rhombohedral InScCO (space group R-3m) was studied in MACE-MPA-0 (machine-learned potential), where its heat of formation equals -1.09 eV/atom.
Within PBEsol, tetragonal PdPtCo<sub>2</sub> (space group P4/mmm) is found to have a magnetization M of 1.12 μB/atom.